First-principles data

Task: estimate the r2SCAN+rVV10 result for the (411) surface of Ge3V5 (I4/mcm, No. 140).
Answer: E_vac − EF 4.3 eV

Q: What does r2SCAN give for the (121) surface of Cu2Y (Imma, No. 74)?
A: The surface energy γ is 1.2 J m-2.

Task: estimate the r2SCAN result for cristobalite-type phosphorus oxynitride (I2_12_12_1, No. 24).
Answer: calculated density 2.73 g/cm^3, decomposition energy ΔEd (compound minus competing phases) -57 meV atom⁻¹ and cohesive energy per atom 4.94 eV per atom

Q: What does r2SCAN give for ZrIrCu (Imma)?
A: The calculated density is 12.25 g/cm^3, the decomposition energy ΔEd (compound minus competing phases) is 94 meV atom⁻¹, the cohesive energy per atom is 6.12 eV per atom and the D(EF) is 0.55 per eV per atom.